Task: estimate the HSE06+SOC result for lutetium thallium carbide (Lu3TlC) [Pm-3m].
Answer: intrinsic thermopower at room temperature -59 uV/K, intrinsic thermopower at 600 K -54 uV/K and intrinsic thermopower at 900 K -39 uV/K

Task: estimate the HSE06+SOC result for magnesium mercury selenide (MgHgSe2) [Cm].
Answer: intrinsic thermopower at 900 K -595 uV/K

Q: What does HSE06+SOC give for Ba8As5F [I-4]?
A: The thermopower S (undoped, a direction, 900 K) is -124 uV/K and the thermoelectric power of the undoped crystal parallel to the c axis at 900 K is -596 uV/K.

Q: What does HSE06+SOC give for In2Te2Se [I4_1md]?
A: The intrinsic thermopower at 900 K is 15 uV/K.